Calculations on the reaction TaCp(CO)4* → Ta(CO)4* + (Cp)* on Si-terminated TaSi2(10-12) with harmonic transition-state theory on r²SCAN+rVV10//rev-vdW-DF2 (remark: the same calculation in rev-vdW-DF2 missed its lab check on barriers; the surface itself rearranges; DFT didn't follow the whole path) yield a log10 of the forward rate constant in s⁻¹ (200 °C) of 0.8, a log10 of the forward rate constant in s⁻¹ (300 °C) of 3.0, a log10 of the forward rate constant in s⁻¹ (400 °C) of 4.6, a log10 of the backward rate constant in s⁻¹ (300 °C, per site at unit coverages) of -3.8 and a log10 of the reaction probability per collision from the gas (300 °C) of -4.8.
With harmonic transition-state theory on rev-vdW-DF2, we obtain for the reaction IrH(PF3)2* → Ir(PF3)2* + H* on Ir(111) (remark: this method missed its lab check on barriers) a log10 of the forward rate constant in s⁻¹ (200 °C) of 11.5, a log10 of the forward rate constant in s⁻¹ (300 °C) of 11.8, a log10 of the forward rate constant in s⁻¹ (400 °C) of 12.0 and a log10 of the backward rate constant in s⁻¹ (300 °C, per site at unit coverages) of 12.0.
Calculations on the bond scission of adsorbed CHCHCHCHCH that gives CHCHCHCHC* and H* on rhodium (111) with harmonic transition-state theory on optB88-vdW//rev-vdW-DF2 (remark: the same calculation in rev-vdW-DF2 missed its lab check on barriers) yield a log10 of the forward rate constant in s⁻¹ (200 °C) of 10.0, a log10 of the forward rate constant in s⁻¹ (300 °C) of 10.6, a log10 of the forward rate constant in s⁻¹ (400 °C) of 11.0 and a log10 of the backward rate constant in s⁻¹ (300 °C, per site at unit coverages) of 8.0.
Calculations on the reaction CH3CH2CH2C* → CH3CH2CHC* + H* on Mo(110) with harmonic transition-state theory on r²SCAN+rVV10//rev-vdW-DF2 (remark: the same calculation in rev-vdW-DF2 missed its lab check on barriers) yield a log10 of the forward rate constant in s⁻¹ (200 °C) of 9.7, a log10 of the forward rate constant in s⁻¹ (300 °C) of 10.2, a log10 of the forward rate constant in s⁻¹ (400 °C) of 10.6 and a log10 of the backward rate constant in s⁻¹ (300 °C, per site at unit coverages) of 6.8.
With harmonic transition-state theory on rev-vdW-DF2, we obtain for the reaction Co(CH3C(CH2)CH3)(tmeda)Cl* → Co(tmeda)Cl* + CH3C(CH2)CH3* on Al/Co-terminated CoAl(110) (tmeda: tetramethylethylenediamine) (remark: this method missed its lab check on barriers; a bond is so stretched that an adsorbate may be little more than its pieces; the barrier may be far too high, as the path may not begin at the reactant's lowest pose; no saddle, as the path falls straight to the products; further bonds break past the saddle) a log10 of the forward rate constant in s⁻¹ (200 °C) of 7.7, a log10 of the forward rate constant in s⁻¹ (300 °C) of 8.6 and a log10 of the forward rate constant in s⁻¹ (400 °C) of 9.1.
Calculations on the bond scission of adsorbed CH2CH that gives C2H2* and H* on ruthenium (10-15) with harmonic transition-state theory on RPBE//rev-vdW-DF2 yield a log10 of the forward rate constant in s⁻¹ (200 °C) of 10.0, a log10 of the forward rate constant in s⁻¹ (300 °C) of 10.5, a log10 of the forward rate constant in s⁻¹ (400 °C) of 10.9 and a log10 of the backward rate constant in s⁻¹ (300 °C, per site at unit coverages) of 4.3.
Calculations on the elementary step Al(N(CH3)2)3I* → Al(N(CH3)2)3* + I* on the Al termination of θ-CuAl2(001) with harmonic transition-state theory on optB88-vdW//rev-vdW-DF2 (remark: the same calculation in rev-vdW-DF2 missed its lab check on barriers) yield a log10 of the forward rate constant in s⁻¹ (200 °C) of 4.9, a log10 of the forward rate constant in s⁻¹ (300 °C) of 6.4, a log10 of the forward rate constant in s⁻¹ (400 °C) of 7.4 and a log10 of the backward rate constant in s⁻¹ (300 °C, per site at unit coverages) of 5.7.
Calculations on the decomposition of surface-bound MoO(OH)Cl2 to surface-bound MoOCl2 and OH on silicon-terminated tetragonal MoSi2(112) with harmonic transition-state theory on RPBE//rev-vdW-DF2 yield a log10 of the forward rate constant in s⁻¹ (200 °C) of 12.5, a log10 of the forward rate constant in s⁻¹ (300 °C) of 12.5, a log10 of the forward rate constant in s⁻¹ (400 °C) of 12.6 and a log10 of the backward rate constant in s⁻¹ (300 °C, per site at unit coverages) of 4.6.
Calculations on the reaction Ni(Me-amd)* → Ni* + Me-amd* on Ni(111) (Me-amd: N,N'-dimethylacetamidinate) with harmonic transition-state theory on rev-vdW-DF2 (remark: this method missed its lab check on barriers) yield a log10 of the forward rate constant in s⁻¹ (200 °C) of 8.8, a log10 of the forward rate constant in s⁻¹ (300 °C) of 9.5, a log10 of the forward rate constant in s⁻¹ (400 °C) of 10.0 and a log10 of the backward rate constant in s⁻¹ (300 °C, per site at unit coverages) of 10.7.
Calculations on CHNH(ads) → CNH(ads) + H(ads) on Al-terminated Al3Ta(110) with harmonic transition-state theory on RPBE//rev-vdW-DF2 yield a log10 of the forward rate constant in s⁻¹ (200 °C) of -3.7, a log10 of the forward rate constant in s⁻¹ (300 °C) of -0.8, a log10 of the forward rate constant in s⁻¹ (400 °C) of 1.3 and a log10 of the backward rate constant in s⁻¹ (300 °C, per site at unit coverages) of 8.2.
Calculations on the reaction NH* + O* → OH* + N* on Ni/Si-terminated NiSi(111) with harmonic transition-state theory on optB88-vdW//rev-vdW-DF2 (remark: the same calculation in rev-vdW-DF2 missed its lab check on barriers; a much lower path may exist) yield a log10 of the forward rate constant in s⁻¹ (200 °C, per site at unit coverages) of 0.7, a log10 of the forward rate constant in s⁻¹ (300 °C, per site at unit coverages) of 2.9, a log10 of the forward rate constant in s⁻¹ (400 °C, per site at unit coverages) of 4.4 and a log10 of the backward rate constant in s⁻¹ (300 °C, per site at unit coverages) of 7.8.
Calculations on formation of adsorbed HCl from RhCl* and H*, leaving Rh*, on Al/Rh-terminated RhAl(110) with harmonic transition-state theory on RPBE//rev-vdW-DF2 yield a log10 of the forward rate constant in s⁻¹ (200 °C, per site at unit coverages) of 1.4, a log10 of the forward rate constant in s⁻¹ (300 °C, per site at unit coverages) of 3.6, a log10 of the forward rate constant in s⁻¹ (400 °C, per site at unit coverages) of 5.2 and a log10 of the backward rate constant in s⁻¹ (300 °C, per site at unit coverages) of 11.9.
With harmonic transition-state theory on r²SCAN+rVV10//rev-vdW-DF2, we obtain for the bond scission of adsorbed CH2NH2 that gives CH2NH* and H* on copper (111) (remark: the same calculation in rev-vdW-DF2 missed its lab check on barriers) a log10 of the forward rate constant in s⁻¹ (200 °C) of 2.5, a log10 of the forward rate constant in s⁻¹ (300 °C) of 4.7, a log10 of the forward rate constant in s⁻¹ (400 °C) of 6.2 and a log10 of the backward rate constant in s⁻¹ (300 °C, per site at unit coverages) of 3.7.
Calculations on the reaction SiN(CH3)2* → N(CH3)2* + Si* on Si-terminated MnP-type RhSi(011) (axes b < a < c) with harmonic transition-state theory on rev-vdW-DF2 (remark: this method missed its lab check on barriers) yield a log10 of the forward rate constant in s⁻¹ (200 °C) of 12.0, a log10 of the forward rate constant in s⁻¹ (300 °C) of 12.2, a log10 of the forward rate constant in s⁻¹ (400 °C) of 12.4 and a log10 of the backward rate constant in s⁻¹ (300 °C, per site at unit coverages) of 10.2.
Calculations on the reaction SiI* → I* + Si* on Si-terminated C49-TiSi2(021) (axes a < c < b) with harmonic transition-state theory on rev-vdW-DF2 (remark: this method missed its lab check on barriers; the barrier may be too low, as DFT didn't follow the whole path) yield a log10 of the forward rate constant in s⁻¹ (200 °C) of 8.1, a log10 of the forward rate constant in s⁻¹ (300 °C) of 8.8, a log10 of the forward rate constant in s⁻¹ (400 °C) of 9.4 and a log10 of the backward rate constant in s⁻¹ (300 °C, per site at unit coverages) of 6.0.
Calculations on the reaction H2* → 2 H* on Al/Ni-terminated NiAl(110) precovered with 7.5 Al(CH3) per nm² (0.94 nm² cell) with harmonic transition-state theory on optB88-vdW//rev-vdW-DF2 (remark: the same calculation in rev-vdW-DF2 missed its lab check on clean surfaces' barriers; the layer rearranges into a higher form than its reference, and a lower one may exist; a lower path, on which other bonds change too, may exist; DFT didn't follow the whole path) yield a log10 of the forward rate constant in s⁻¹ (200 °C) of -5.4, a log10 of the forward rate constant in s⁻¹ (300 °C) of -2.7, a log10 of the forward rate constant in s⁻¹ (400 °C) of -0.8, a log10 of the backward rate constant in s⁻¹ (300 °C, per site at unit coverages) of -0.3 and a log10 of the reaction probability per collision from the gas (300 °C, if the layer doesn't block it) of -14.2.
With harmonic transition-state theory on rev-vdW-DF2, we obtain for the decomposition AlH2(CH3)* → AlH(CH3)* + H* over Al-terminated γ-TiAl(110) (remark: this method missed its lab check on barriers) a log10 of the forward rate constant in s⁻¹ (200 °C) of 12.3, a log10 of the forward rate constant in s⁻¹ (300 °C) of 12.3, a log10 of the forward rate constant in s⁻¹ (400 °C) of 12.3, a log10 of the backward rate constant in s⁻¹ (300 °C, per site at unit coverages) of 8.9 and a log10 of the reaction probability per collision from the gas (300 °C) of 0.0.
With harmonic transition-state theory on rev-vdW-DF2, we obtain for the reaction Ti(CH3CH(CH3)O)3(NH3)* → Ti(CH3CH(CH3)O)2(NH3)* + CH3CH(CH3)O* on N/Ti-terminated TiN(100) (remark: this method missed its lab check on barriers) a log10 of the forward rate constant in s⁻¹ (200 °C) of -1.3, a log10 of the forward rate constant in s⁻¹ (300 °C) of 1.2, a log10 of the forward rate constant in s⁻¹ (400 °C) of 3.0 and a log10 of the backward rate constant in s⁻¹ (300 °C, per site at unit coverages) of 7.6.
Calculations on the surface reaction Ta(NH)F2(a) → Ta(NH)F(a) + F(a) on the N termination of ε-TaN(10-11) with harmonic transition-state theory on rev-vdW-DF2 (remark: this method missed its lab check on barriers; an earlier saddle may be higher) yield a log10 of the forward rate constant in s⁻¹ (200 °C) of 6.5, a log10 of the forward rate constant in s⁻¹ (300 °C) of 7.7, a log10 of the forward rate constant in s⁻¹ (400 °C) of 8.5 and a log10 of the backward rate constant in s⁻¹ (300 °C, per site at unit coverages) of 5.5.
Calculations on the Si2H6(a) + Cl(a) → SiH3SiH2(a) + HCl(a) step on the Si termination of TiSi(210) (axis lengths b < c < a) with harmonic transition-state theory on r²SCAN+rVV10//rev-vdW-DF2 (remark: the same calculation in rev-vdW-DF2 missed its lab check on barriers; an adsorbate has partly split; the barrier may be too low, as DFT didn't follow the whole path; the barrier may be far too high, as the path may not begin at the reactant's lowest pose) yield a log10 of the forward rate constant in s⁻¹ (200 °C, per site at unit coverages) of -9.9, a log10 of the forward rate constant in s⁻¹ (300 °C, per site at unit coverages) of -5.7 and a log10 of the forward rate constant in s⁻¹ (400 °C, per site at unit coverages) of -2.8.
Calculations on the reaction CHCC* → CH* + C2* on Si-terminated NbSi2(10-12) with harmonic transition-state theory on optB88-vdW//rev-vdW-DF2 (remark: the same calculation in rev-vdW-DF2 missed its lab check on barriers; the surface itself rearranges) yield a log10 of the forward rate constant in s⁻¹ (200 °C) of -1.7, a log10 of the forward rate constant in s⁻¹ (300 °C) of 0.8 and a log10 of the forward rate constant in s⁻¹ (400 °C) of 2.6.
With harmonic transition-state theory on rev-vdW-DF2, we obtain for the decomposition of surface-bound CCCCC to surface-bound CCC and C2 on silicon-terminated tetragonal WSi2(112) (remark: this method missed its lab check on barriers; the surface itself rearranges) a log10 of the forward rate constant in s⁻¹ (200 °C) of -7.0, a log10 of the forward rate constant in s⁻¹ (300 °C) of -3.4, a log10 of the forward rate constant in s⁻¹ (400 °C) of -0.8 and a log10 of the backward rate constant in s⁻¹ (300 °C, per site at unit coverages) of 3.2.
With harmonic transition-state theory on optB88-vdW//rev-vdW-DF2, we obtain for the reaction CH3C(CH3)NCCH* → CH3C(CH2)NCCH* + H* on Co/Si-terminated CoSi(100) (remark: the same calculation in rev-vdW-DF2 missed its lab check on barriers) a log10 of the forward rate constant in s⁻¹ (200 °C) of 7.1, a log10 of the forward rate constant in s⁻¹ (300 °C) of 8.0, a log10 of the forward rate constant in s⁻¹ (400 °C) of 8.6, a log10 of the backward rate constant in s⁻¹ (300 °C, per site at unit coverages) of 7.2 and a log10 of the reaction probability per collision from the gas (300 °C) of 0.0.
Calculations on the reaction SiHI3* → SiI3* + H* on Ni-terminated δ-Ni2Si(100) (axes b < a < c) with harmonic transition-state theory on r²SCAN+rVV10//rev-vdW-DF2 (remark: the same calculation in rev-vdW-DF2 missed its lab check on barriers; it probably has a faster way to split) yield a log10 of the forward rate constant in s⁻¹ (200 °C) of 12.9, a log10 of the forward rate constant in s⁻¹ (300 °C) of 12.9, a log10 of the forward rate constant in s⁻¹ (400 °C) of 13.0, a log10 of the backward rate constant in s⁻¹ (300 °C, per site at unit coverages) of 6.5 and a log10 of the reaction probability per collision from the gas (300 °C) of 0.0.